Calculated properties

HSE06+D3 predicts that YHBr2 [No. 194] (ε_biax = +2.4% in the (0001) plane, all other strains zero) has a computed Eg^dir of 4.619 eV, a strain energy per atom of 8.877 meV atom⁻¹ and a ⟨σ∥⟩ (tension positive) of 2.553 GPa. LDA gives ilmenite-type zinc metagermanate a computed Eg^dir of 2.749 eV. HSE06 predicts that Cs2AlF5 (cesium pentafluoroaluminate) [No. 123] has a computed Eg^dir of 7.811 eV. LDA gives ordered Cs0.5K0.5HI2 [No. 97] (P = 1 GPa) a computed Eg^dir of 3.898 eV.